SrTiO₃ (amorphous), reaction Sr-O + NH3 → Sr-NH2 + H-O of one molecule with one Sr-O bond, at one 2.5 Å bond picked as typical, with the attacked Sr bonded to 8 O, and the leaving O to 1 Ti and 4 Sr at angles of 87°, 95°, 104° and 105° to the bond, at the transition state
functional: r2SCAN+rVV10
remark: a learned potential made the glass; other bonds change too; the attacked bond doesn't fully break
net Bader charge of the strontium atom under attack: 1.61 e
Bader charge on the leaving O atom: -1.35 e
QTAIM charge of the molecule's N atom: -1.35 e
transferred-H Bader charge: 0.56 e